## SiCl₄* → SiCl₃* + Cl* step on Ni-terminated δ-Ni₂Si(100), indexed with b < a < c, at an O precoverage of 7.6 nm⁻², periodic surface cell of 1.05 square nanometres
optB88-vdW//rev-vdW-DF2 results
remark: the same calculation in rev-vdW-DF2 missed its lab check on clean surfaces' barriers; the surface itself rearranges; the layer rearranges into a lower form than its reference; the layer has a lower arrangement that the search missed; counts from the reactant's rearranged layer; may include a further rebuilding of the surface
E_a from the adsorbed reactant: 0.71 eV

## Zn substituting for Si at the (011) twin boundary in MnP-type NiSi, 1.51 solute atoms per nm²
PBEsol + Landauer transport results
remark: the same calculation in r2SCAN missed its lab check on pure metals' clean boundaries; the solute hardly binds there; the solute's site lies off the boundary plane; may not be converged
additional specific resistance due to the solute: 0.39 fΩ m²
resistance-area product: 2.17 fΩ m²
mean electron reflection probability: 55.3 %
Landauer–Büttiker conductance per unit area: 0.2546 ×10¹⁵ S/m²

## 4H-SiC, carbon-sulfur pair (Cᵢ–S_C), 4H polytype, charge +1, spin 1/2, on the hexagonal site of C, about C1 symmetry, nucleus: S with 4 Si at 2.14 to 2.20 Å, part of the defect, 2.68 Å from the atom with the most spin
HSE06 results
³³S NQCC: 4.88 MHz
asymmetry parameter η: 0.43
net spin within the atom's Voronoi cell: 0.021 electrons
s-orbital spin population in the atom's PAW sphere: 0.004 electrons
p contribution to the site's PAW-sphere spin magnetisation: 0.008 electrons
integrated d spin density inside the atomic PAW sphere: 0.003 electrons

## amorphous Si2N2O, reaction Si-N + H2S → Si-SH + H-N of one molecule with one Si-N bond, at one 1.72 Å bond picked for a low transition state, with the attacked Si bonded to 1 O and 3 N, and the leaving N to 3 Si at angles of 87° and 122° to the bond
rev-vdW-DF2 on r²SCAN+rVV10 geometries results
remark: the same calculation in r2SCAN+rVV10 missed its lab check on reaction energies; a learned potential made the glass; the attacked bond doesn't fully break
net reaction energy E_rxn (reference: molecule in vacuum and empty glass matrix, negative values favorable): 0.72 eV

## bare (110)-oriented NiAl surface, ordered monolayer of the thiol C4H10S (R-SH → RS* + ½ H2, R = butyl), molecules packed at 3.46 per nm², 2 to a cell
BEEF-vdW on rev-vdW-DF2 geometries results
remark: this kind of calculation missed its lab check; such changes were mostly too negative
work function shift ΔΦ on coating: -1.37 eV

## H-terminated Si(110) (apart from the reaction site), band of the symmetric As-H stretch of AsH2 bonded to Ge (mixed with the Si-H stretch of SiH bonded to three Si; one mode per cell) at the reacting site after the step AsH3(g) → AsH2* + H* (at two bonded surface atoms (bare Ge and bare Ge)), slab model with a cell area of 1.3 nm²
rev-vdW-DF2 results
remark: the product may have lower forms
bond length averaged over the stretching bonds: 1.536 Å

## RuCp2 adsorbed on bare TiC(100), coverage 0.82 per nm², intact
r²SCAN+rVV10 results
shortest nonbonded C···Ti distance between adsorbate C and surface Ti: 3.13 Å

## hexagonal La₂O₃, nitrogen-aluminum pair (N_O–Al_La), charge +2, spin 1/2, on the O site with 4 La at a mean 2.39 Å, about C1 symmetry, nucleus: O with 1 N at 1.37 Å and 5 La at 2.70 to 3.11 Å, 1.37 Å from the atom with the most spin
r²SCAN on HSE06 geometries results
eQV_zz/h at the ¹⁷O nucleus: -11.0 MHz
net spin within the atom's Voronoi cell: 0.248 electrons

## aqueous In(OH)₂(H₂O)-AsH₂ + OH⁻ reaction (In–As cleavage, InAs cluster model), 2 additional explicit water molecules, 1 M etchant, hydrolysis
LC-ωPBE-D3(BJ)/SMD//B3LYP-D4 results
remark: this method missed its lab check; the metal has fewer neighbors than in many solids, so may react far more easily than its film; the metal may hold too few waters; ωB97M-V's barriers on metals are below measured ones
ΔG‡(25 °C, largest rise from reactants or any earlier minimum): 109.3 kJ mol⁻¹
log10 of the reaction rate per bond in 1/s from the Eyring equation at 25 °C with 1 M etchant: -6.3

## amorphous InGaZnO_x (In/Ga/Zn molar ratio 3/1/1), O atom (bonded to 4 In; 3.14 Å from the defect) at interstitial H (charge -1; as a hydroxyl; nearest metals In at 2.6 Å, Zn at 2.8 Å, In at 2.8 Å, In at 2.9 Å and In at 3.0 Å)
r2SCAN results
remark: not checked against measurements; a learned potential made the glass; it may ionize in a larger cell; metals trap two of the electrons, and in HSE06 such forms are almost never as stable as charge +1; includes a lasting rearrangement of the glass; without the cell's charged background, about 0.2 eV higher per unit of positive charge; with the core hole its sign may differ
O 1s BE shift (initial state only) vs. mean O BE of the defect-free film: -0.45 eV
change in the atom's initial-state O 1s binding energy on introducing the defect: -0.43 eV

## low-cristobalite SiO₂(101) (single-silanol coverage: 4.9 nm⁻²), band of the symmetric Si-C stretch of CH3 bonded to Si (mixed with the symmetric Si-O stretch of O bonded to two Si; one mode per cell) at the reacting site before the step O-SiMe3* + SiH2(NEt2)2 → O-SiH2(NEt2)* + SiMe3(NEt2) (earlier: SiMe3(NMe2) binds at O-H and loses NMe2 as HNMe2), slab model with a cell area of 1.6 nm²
r²SCAN+rVV10 results
bond length averaged over the stretching bonds: 1.860 Å
Cartesian IFC between the bonded atoms in the bond direction: 15.3 eV/Å²

## amorphous InGaZnO_x (In/Ga/Zn molar ratio 5/1/3), O atom (bonded to 1 Ga and 3 Zn at 1.82 to 2.06 Å), quenched, defect-free, sample ID 6
LAK on r²SCAN geometries results
remark: such values missed their lab check; a learned potential made the glass; the sign means little, as η is near 1
¹⁷O quadrupolar coupling constant C_Q: 1.46 MHz